Calculated properties

Q: What does SCAN give for MgSc2HfO6 (R3)?
A: The electron effective mass is 2.36 electron masses.

Q: What does LDA give for PSnF7 (No. 2)?
A: The electron effective mass is 1.30 electron masses.

Task: estimate the SCAN result for Bi2O3 (No. 114) (+0.5% biaxial strain in the (001) plane).
Answer: electron effective mass 0.34 electron masses

Task: estimate the r2SCAN+D3(BJ) result for C28H10F8S4 (P21/c) (remark: doubtful).
Answer: electron effective mass 3.74 electron masses

Task: estimate the MS-B86bl result for ZnTe.
Answer: electron effective mass 0.09 electron masses
Experimentally, it has an electron mass of 0.12 m_e (weighted average over directions).

Q: What does SCAN give for Pb2B2SiO7 (P-421m)?
A: The electron effective mass is 1.04 electron masses.

Task: estimate the PBEsol result for Ca4HgTe4S (No. 71) (remark: doubtful: the gap is so narrow that the bands may be inverted).
Answer: electron effective mass 0.80 electron masses

Task: estimate the LAK result for SrCaS2O8 (R-3) (+1.6% uniaxial strain along [0001], other dimensions held).
Answer: electron effective mass 0.48 electron masses

Task: estimate the PBEsol result for FrCsAu6Se4 (No. 12) (+0.8% biaxial strain in the (010) plane) (remark: doubtful).
Answer: electron effective mass 0.32 electron masses

Task: estimate the rev-vdW-DF2 result for In4SeS3 (No. 8).
Answer: electron effective mass 0.10 electron masses

Task: estimate the r2SCAN+D3(BJ) result for SbCl5 (No. 14) (at 4 GPa) (remark: doubtful: two programs disagree under rVV10).
Answer: electron effective mass 2.11 electron masses

Q: What does r2SCAN+D3(BJ) give for C10F8 (P21/c) (+0.8% uniaxial strain along [010]) (remark: doubtful)?
A: The electron effective mass is 7.87 electron masses.